Bi2(SO4)(TeO3)2 (C2/c), Te vacancy / r2SCAN with HSE06 band edges (remark: further charges may be stable) / double donor level (+2/+1) above Ev: 0.97 eV / double donor level (+2/+1) below Ec: 3.97 eV / donor level (+1/0) above Ev: 1.52 eV / donor level (+1/0) below Ec: 3.42 eV / transition level (0/-4) above Ev: 2.25 eV / transition level (0/-4) below Ec: 2.69 eV
r-BS (R-3m), N on S's site / r2SCAN+rVV10 with HSE06 band edges / acceptor level (0/-1) above Ev: 0.93 eV / acceptor level (0/-1) below Ec: 2.03 eV
K₄Ru(NO₂)₆(0001) slab (#148), terminated by K over 3 O / r2SCAN / outward relaxation of surface K atoms relative to the slab center: -0.20 angstrom
Cu₂Zn₀.₃₃₃Mg₀.₆₆₇SiSe₄ (#31), random solid solution / r2SCAN / heat of formation: -0.59 eV atom⁻¹
Zn₂SnGeP₄(101) slab (#82), terminated by half a layer of P over Zn, from the bulk band edges / HSE06 / E_vac − E_CBM: 3.23 eV
Cu2HgGeSeS3 (Cm), (110) surface, ending in half a plane of Hg over Se, from the bulk band edges / r2SCAN / E_vac − E_CBM: 4.56 eV
HgSe₀.₁₁₉Te₀.₈₈₁ (#154), random solid solution / r2SCAN+rVV10 / mean nearest-neighbour Hg–Se distance: 2.56 angstrom / mean nearest-neighbour Hg–Te distance: 2.72 angstrom
Sc₃AlO₆(213̄4) slab (#148), terminated by ScO over ScO₂ / r2SCAN / outward relaxation of surface O atoms relative to the slab center: -0.02 angstrom / outward relaxation of surface Sc atoms relative to the slab center: -0.30 angstrom
rock-salt PbTe, antisite Pb on the Te sublattice / r2SCAN+rVV10 with HSE06 band edges / zero-phonon line for hole capture in charge state +3: 0.65 eV / lattice relaxation energy for hole capture by the +3 charge state: 0.16 eV / average phonon energy for hole capture in charge state +3: 10 meV / lower limit of the Huang-Rhys parameter for hole capture at q = +3: 16.5 / classical barrier height Eb for nonradiative h⁺ capture at q = +3: 0.36 eV / emission peak energy for radiative hole capture in charge state +3: 0.49 eV
TaCoSi(210) slab (#62), terminated by Si over Ta / r2SCAN / surface formation energy: 2.76 J m⁻²
BeZnSi₂P₄ (#82), Si vacancy, site 2b, x/a = 0, y/b = 0, z/c = 0.5 / r2SCAN with HSE06 band edges (remark: further charges may be stable) / ZPL position for electron capture by a center of charge +1: 1.29 eV / dFC (electron capture, initial charge state +1): 0.52 eV / average vibrational quantum for electron capture by a centre of charge +1: 25 meV / Huang–Rhys factor (lower bound) for electron capture in the +1 charge state: 20.6 / classical energy barrier to non-radiative electron capture by the defect in charge state +1: 0.29 eV / emission peak energy for radiative electron capture in charge state +1: 0.78 eV
Li₄Ta₃NbO₁₂ (#146), N on the O site, 9b lattice site, (x, y, z) = (0.05, 0.34, 0.61), growth limit where this defect forms most easily / r2SCAN with HSE06 band edges / energy of defect formation with the Fermi level at the gap centre: 2.13 eV